Calculated properties

When a defect pair of a missing oxygen atom and hafnium-site lanthanum in hafnium zirconate (HfZrO<sub>4</sub>) (Pc) (polar orthorhombic phase, Hf and Zr in alternate (001) planes, charge -2, spin 1/2, on the O site with 2 Hf and 1 Zr at a mean 2.11 Å, about C1 symmetry, nucleus: Zr with 7 O at 2.00 to 2.29 Å, with the most spin) is calculated with r2SCAN on HSE06 geometries (remark: hardly checked against measurements for such a metal; much of the isotropic part may be the PAW potential's error; the isotropic part is numerically unsure by about 3 MHz; the orbital term is left out, and may be large; the isotropic part lacks core polarization; in a test radical the isotropic part was over 25% off the all-electron value), the ⁹¹Zr Fermi contact term A<sub>iso</sub> is 19.2 MHz.